Simulation summary

Formula  Symmetry  Case  Method  Remark  Result
Pt2Al3  P-3m1  free-standing 1.03 nm diameter [10-10] nanowire, 38 atoms per repeat, as Al22Pt16, 300 K, current along the wire, by projection on atomic spheres  r²SCAN  -  ballistic conductance projected onto the under-coordinated atoms, normalised to the total 77.0 %
Pt2Si  I4/mmm  free-standing 0.8 nm diameter [110] nanowire, 18 atoms per repeat, as Pt12Si6, 300 K, current along the wire, by projection on atomic spheres  r²SCAN  gapped, so only thermal carriers conduct and the value is very unsure  ballistic conductance projected onto the under-coordinated atoms, normalised to the total 87.0 %
RhSi  P213, no. 198  isolated [111] nanowire with a diameter of 1.3 nm, made, 84 atoms per unit cell, composition Rh42Si42, T = 300 K, transport along the wire axis, projected onto atomic spheres  r²SCAN  partly reconstructed from the ideal cut  ballistic conductance projected onto the under-coordinated atoms, normalised to the total 69.0 %
WC  P-6m2, no. 187  isolated 0.71 nm thick (0001) slab, 5 atomic layers thick, W-terminated top and bottom, top side covered with 6.8 ordered H adatoms per nm², current in the [11-20] direction at 300 K, site-projected within atomic spheres  r²SCAN  -  ballistic conductance projected onto the H adsorbate, normalized to the total 0.7 %; fraction of the ballistic conductance carried by layer 1 from the top (W) 40.2 %; fraction of the ballistic conductance carried by layer 2 from the top (C) 2.7 %; fraction of the ballistic conductance carried by layer 3 from the top (W) 18.7 %; fraction of the ballistic conductance carried by layer 4 from the top (C) 3.5 %; fraction of the ballistic conductance carried by layer 5 from the top (W) 34.3 %